Simulation summary

Crystal	Case	Theory	Remark	Result
dimerized Ge(100)-(2×1) with one terminal Ge-F bond per dimer atom	etch step (*Ge)2GeF2 + HF(g) → (*Ge)GeF3 + *GeH (HF breaking the Ge-Ge back bond; once the site has reacted with 1 F2), computational cell spanning 1.28 nm² in the surface plane	rev-vdW-DF2//r2SCAN+rVV10	not checked against measurements	binding energy of the reactant to the surface (negative if bound) -0.46 eV; E(product) − E(separated reactants) 0.12 eV
O-site N in amorphous In-Ga mixed oxide ([In]:[Ga] = 1:1)	-	HISS	a learned potential made the glass; not checked against measurements, and a related check on crystals missed	std. dev. of ΔEr among sites (O vacancy filling, reactant ½N2, charge state 0 to -1, Fermi level at the CB minimum) 0.63 eV; std. dev. of ΔEr among sites (O vacancy filling, reactant ½N2, charge state +2 to -1, Fermi level at the CB minimum) 1.09 eV
GaMe3 adsorbed on dried amorphous SiO2, with strained, exposed Si and 1.4 free OH per nm²	coverage 0.69 × 10¹⁴ cm⁻², molecular state	RPBE-D3//r2SCAN+rVV10	the same calculation in r2SCAN+rVV10 missed its lab check; one small patch, and a learned potential made the glass; the surface is metastable, as it has a lower form; at best metastable, as a reacted form is lower in r2SCAN+rVV10	ΔE_ads (negative means binding) -0.56 eV
reaction of the SiO2 model cluster Si(OH)F2-OSiH3 with two molecules of HF in water that breaks the Si–O bond	3 extra explicit H2O, [preassociated etchant] = 1 M, associative mechanism	LC-ωPBE-D3(BJ)/SMD//B3LYP-D4	this method missed its lab check	largest free energy barrier at 25 °C measured from the reactants or any preceding minimum 39.6 kJ/mol; per-bond log10 TST rate (rate in s⁻¹) for 1 M preassociated etchant at T = 25 °C 5.9
interstitial hydrogen in amorphous indium zinc oxide (In:Zn = 2:1)	site-averaged	DD-PBE0	a learned potential made the glass; not checked against measurements; some of its traps are shallow in r2SCAN, and may ionise in a larger cell	Ec − ε(+1/−1) -0.74 eV; energy separation EC − ET for the +1/-1 transition, each charge state having made any downhill hop -0.75 eV; E_CBM − ε(+1/-1) (hydride only for q = -1) -1.06 eV
O on N's site in a stack of monoclinic HfO2(010) between TiN(001) electrodes with 7.5 more O per nm²	4.4 angstrom beneath interface no. 1 within the electrode, bonding partners 6 Ti, 9.4×10¹³ per square centimetre	HSE06 hybrid DFT	one site in one model	charge state of the O atom by Bader charge partitioning -1.45 e
Cl-covered Si(110)	neutral Sn atom on Si's site, 1.25 nm² cell	RPBE//r2SCAN+rVV10	r2SCAN+rVV10 missed its lab check; includes the strain of a crowded layer	segregation energy from the sixth atomic layer to the top atomic layer, negative if favourable 0.13 eV; energy change on moving the atom from the sixth layer to the second layer -0.04 eV; segregation energy from the sixth atomic layer to the third atomic layer, negative if favourable -0.04 eV; E_seg, 6th → 4th layer (negative if favorable) -0.03 eV
non-polar orthorhombic (Pbcn) HfO2 with Ca on 3.12% of the cation sites, compensating vacancies on 1.56% of the O sites and uncompensated vacancies on 1.56% of the O sites	cell and ions relaxed to zero stress, single Hf31CaO62 SQS cell	r2SCAN+rVV10	not checked against measurements	pseudocubic lattice parameter, shortest axis 4.923 angstrom; intermediate pseudocubic lattice constant 5.198 angstrom; long-axis lattice parameter of the pseudocubic cell 5.679 angstrom
gaseous Sn(SiH3)4	name: tetrakis(silyl)tin	B2GP-PLYP-D3(BJ)//ωB97X-D3(BJ)	not checked against measurements	vertical ionization energy 9.18 eV; AIE 8.35 eV; EA (adiabatic) 0.44 eV; vertical photodetachment energy of the anion 1.68 eV
interstitial H in amorphous In-Ga-Zn oxide (In:Ga:Zn = 2:3:1)	-	HISS	a learned potential made the glass; not checked against measurements	width (standard deviation) of the distribution of (+1/-1) transition levels over sites (charge -1 limited to the hydride form) 0.27 eV
the gas-phase dissociative electron attachment e⁻ + FeH(CO) → Fe(CO)⁻ + H	-	PBE0-D3(BJ)//ωB97X-D3(BJ)	not checked against measurements	thermodynamic energy threshold E_thr at 0 K 2.21 eV
isolated neutral B–Mg atom pair	energetically most favorable electronic state identified	scalar-relativistic r2SCAN	-	highest occupied one-electron energy level at an internuclear separation of 0.3 Å -5.88 eV; highest occupied one-electron energy level at an internuclear separation of 0.35 Å -5.61 eV; highest occupied one-electron energy level at an internuclear separation of 0.4 Å -5.58 eV; highest occupied one-electron energy level at an internuclear separation of 0.45 Å -5.65 eV; highest occupied one-electron energy level at an internuclear separation of 0.5 Å -5.56 eV; highest occupied one-electron energy level at an internuclear separation of 0.6 Å -5.12 eV